Simulation summary

Q: What does r2SCAN meta-GGA give for SO3 (Pnna, orthorhombic)?
A: The lowest ω_opt(Γ) (< 0 if imaginary) is 143.8 1/cm, the orientation-averaged phonon thermal conductivity at 300 K is 12.94 W/(m K) and the average lattice thermal conductivity of the isotopically pure crystal at 300 K is 12.96 W/(m K).

Q: What does PET-OMat-S (machine-learned potential) give for Ca3CoC4 (C2/m, monoclinic) (+0.5% biaxial strain in the (100) plane) (remark: doubtful: it relaxed to a cell whose proportions differ from the given one's by over 8%)?
A: The lowest ω_opt(Γ) (< 0 if imaginary) is 101.8 1/cm.